First-principles data

## KBr3 in P-1, no. 2, (001) surface plane, 7.0 Å film
SevenNet-l3i5 (machine-learned potential) results
specific surface energy: 0.06 J/m2

## In4GeS3 in Pmmn, no. 59, (001) surface plane, 8.5 Å film
HSE06 results
remark: doubtful: it includes the strain energy of another functional's geometry
specific surface energy: 0.28 J/m2

## NiAu2 in C2/m, no. 12, (001) surface plane, 13.4 Å film
HSE06 results
remark: doubtful: it includes the strain energy of another functional's geometry
specific surface energy: 0.85 J/m2

## TaWMo2 in P4/mmm, no. 123, (110) surface plane, 6.7 Å film
r2SCAN results
specific surface energy: 3.27 J/m2

## BaLaAu2Sn2 in P-3m1, no. 164, (11-20) surface plane, 9.6 Å film
r2SCAN results
specific surface energy: 0.81 J/m2

## Hf4RhPd in Cmmm, no. 65, (100) surface plane, 9.2 Å film
r2SCAN results
specific surface energy: 1.94 J/m2

## Ta4In in I4/m, no. 87, (001) surface plane, 5.2 Å film
PBEsol results
specific surface energy: 2.54 J/m2

## Rb3O4F in I4/mmm, no. 139, (100) surface plane, 4.0 Å film
r2SCAN results
specific surface energy: 0.30 J/m2

## GdScSb in P4/nmm, no. 129, (001) surface plane, 8.2 Å film
PBEsol results
specific surface energy: 0.85 J/m2

## RbAgH2Br4 in I222, no. 23, (100) surface plane, 9.2 Å film
PET-MAD-S 1.6+D3(BJ) (machine-learned potential) results
specific surface energy: 0.33 J/m2

## LaAu6 in C2/c, no. 15, (100) surface plane, 7.7 Å film
OFR2 results
remark: doubtful: it includes the strain energy of another functional's geometry
specific surface energy: 1.02 J/m2

## Pb4GeTe5 in I4, no. 79, (110) surface plane, 21.3 Å film
PBEsol results
specific surface energy: 0.31 J/m2

## Nb5Ir4Rh in P4/mmm, no. 123, (101) surface plane, 8.4 Å film
optB88-vdW results
remark: doubtful: it includes the strain energy of another functional's geometry
specific surface energy: 2.96 J/m2

## PtIn2 in I4/mcm, no. 140, (101) surface plane, 10.6 Å film
AM05 results
remark: doubtful: it includes the strain energy of another functional's geometry
specific surface energy: 0.96 J/m2

## SrMgZn2Ge2 in P-3m1, no. 164, (11-20) surface plane, 8.6 Å film
LDA results
remark: doubtful: it includes the strain energy of another functional's geometry
specific surface energy: 0.90 J/m2

## K4NaAt5 in R-3m, no. 166, (11-20) surface plane, 5.0 Å film
HSEsol results
remark: doubtful: it includes the strain energy of another functional's geometry
specific surface energy: 0.15 J/m2

## PtGaAl4 in I4_1/amd, no. 141, (110) surface plane, 10.5 Å film
r2SCAN results
specific surface energy: 1.35 J/m2

## Zn3In in Cmcm, (001) surface, 8.4 Å film
PBEsol results
specific surface energy: 0.75 J/m2

## Cs2PdH2 in Pnnm, no. 58, (001) surface plane, 8.1 Å film
HSE06 results
specific surface energy: 0.17 J/m2

## VRu3 in P6_3/mmc, no. 194, (10-10) surface plane, 4.7 Å film
r2SCAN results
specific surface energy: 2.59 J/m2

## BaPt2Zn4 in P4_2/mnm, no. 136, (100) surface plane, 11.8 Å film
HSE06 results
remark: doubtful: it includes the strain energy of another functional's geometry
specific surface energy: 1.14 J/m2

## CsInBiH in P3m1, no. 156, (11-20) surface plane, 9.5 Å film
AM05 results
specific surface energy: 0.32 J/m2

## Mo2Cr in P-3m1, (0001) surface, 13.2 Å film
MACE-MPA-0 (machine-learned potential) results
specific surface energy: 3.07 J/m2

## Nb2W3Mo4 in P-3m1, no. 164, (11-20) surface plane, 4.5 Å film
r2SCAN+SOC results
remark: doubtful: it includes the strain energy of another functional's geometry
specific surface energy: 3.00 J/m2

## MgRh2Si in Cmcm, no. 63, (001) surface plane, 17.5 Å film
HSE06 results
remark: doubtful: it includes the strain energy of another functional's geometry
specific surface energy: 1.90 J/m2

## anatase TiO2 in I41/amd, (101) surface, 10.5 Å film
r2SCAN+D3(BJ)-ATM results
specific surface energy: 0.80 J/m2
observed: TiO2 (anatase, I41/amd): mean surface energy = 0.74 J/m² (anhydrous surface)

## Mg2ScZn in I4/mmm, no. 139, (100) surface plane, 9.0 Å film
LDA results
remark: doubtful: it includes the strain energy of another functional's geometry
specific surface energy: 1.18 J/m2

## TlAuI6 in C2/m, no. 12, (100) surface plane, 14.4 Å film
r2SCAN results
specific surface energy: 0.15 J/m2

## TiVGe in Pnma, no. 62, (100) surface plane, 13.2 Å film
PBEsol results
remark: doubtful: the cells may be in different spin or electronic states, so their differences needn't come from the stated change
specific surface energy: 2.89 J/m2

## TiCu3Al2 in P6_3/mmc, no. 194, (10-10) surface plane, 7.1 Å film
PBEsol results
specific surface energy: 2.02 J/m2

## InBiS2 in C2/m, no. 12, (010) surface plane, 9.3 Å film
r2SCAN results
specific surface energy: 0.43 J/m2

## IrPt in P4/nmm, no. 129, (100) surface plane, 9.6 Å film
r2SCAN+SOC results
specific surface energy: 2.56 J/m2